DFT results

trigonal MgCd3S3Se [P3m1, No. 156], (11-20) surface, 4.1 Å thin film / DFT (r2SCAN) / VBM depth below vacuum 6.4 eV
K2AuCoO4 [Amm2], (010) surface, 4.4 Å film / DFT (PBEsol) / VBM depth below vacuum 2.7 eV
SrV2O6 [C2/m], (110) surface, 13.4 Å film / SCAN+rVV10 (remark: doubtful: the cells may differ in a second way, such as a distortion that only some of them made, so their differences needn't come from the stated change) / VBM depth below vacuum 6.9 eV
rhombohedral Ga4BP5 [R3m, No. 160], (11-20) surface, 3.7 Å thin film / rMS-RPBEl / VBM depth below vacuum 5.6 eV
β2-Na2ThF6, (10-10) surface, 5.2 Å thin film / hybrid DFT (HSE06) / VBM depth below vacuum 9.1 eV
orthorhombic Al3P2Sb [Imm2, No. 44], (100) surface, 12.1 Å thin film / hybrid DFT (HSE06) / VBM depth below vacuum 5.9 eV
Ba2SnTe3 [C2/c], (001) surface, 9.0 Å film / WC / VBM depth below vacuum 3.7 eV
Y2O3, slab model of the (001) surface, approx. thickness 13 Å, Sc instead of the outermost Y / HISS / VBM depth below vacuum 6.8 eV
AlBNP [P3m1], (11-20) surface, 4.7 Å film / TPSS / VBM depth below vacuum 5.4 eV
monoclinic PbCd2SeTe2 [Cm, No. 8], (010) surface, 9.0 Å thin film / DFT (LDA) / VBM depth below vacuum 5.1 eV
monoclinic Cu2ZnSiSSe3 [Cm, No. 8], (010) surface, 3.8 Å thin film / DFT (PBEsol) / VBM depth below vacuum 5.5 eV
monoclinic Ba2AlSiP [P2_1/m, No. 11], (010) surface, 13.0 Å thin film / optPBE-vdW / VBM depth below vacuum 3.1 eV
monoclinic BaSnNb2O8 [C2/m, No. 12], (110) surface, 10.0 Å thin film / r2SCAN+SOC / VBM depth below vacuum 6.8 eV
half-Heusler NaCdAs, (110) surface, 18.4 Å thin film / SCAN+rVV10 / VBM depth below vacuum 3.8 eV
α-LiMgN [F-43m, No. 216], (110) surface, 7.0 Å thin film / r2SCAN+rVV10 / VBM depth below vacuum 4.3 eV
orthorhombic BaSr2O3 [Immm, No. 71], (100) surface, 9.2 Å thin film / DFT (LDA) / VBM depth below vacuum 3.2 eV
trigonal NaLi2LaP2 [P-3m1, No. 164], (11-20) surface, 10.7 Å thin film / DFT (r2SCAN) / VBM depth below vacuum 3.9 eV
CsSnSbBr6 [P312], (11-20) surface, 3.7 Å film / DFT (PBEsol) / VBM depth below vacuum 6.0 eV
trigonal Lu2O2Se [P-3m1, No. 164], (11-20) surface, 3.7 Å thin film / TM / VBM depth below vacuum 5.0 eV
monoclinic TiS2I2 [C2/m, No. 12], freestanding sheet, 3-layer stack / r2SCAN+D3(BJ) / VBM depth below vacuum 6.1 eV
monoclinic SrTaF7 [P2_1/m, No. 11], (010) surface, 10.8 Å thin film / r2SCAN+rVV10+SOC / VBM depth below vacuum 9.6 eV
orthorhombic HfO2 [Pbcn, No. 60], (001) surface, 10.4 Å thin film / DFT (PBEsol) / VBM depth below vacuum 6.6 eV
La3AuS6 [P-1], (110) surface, 7.1 Å film / DFT (PBEsol) / VBM depth below vacuum 5.4 eV
orthorhombic GdNiO3 [Pnma, No. 62], (100) surface, 5.5 Å thin film / HISS (remark: doubtful: this k-mesh is coarse for a metal) / VBM depth below vacuum 7.5 eV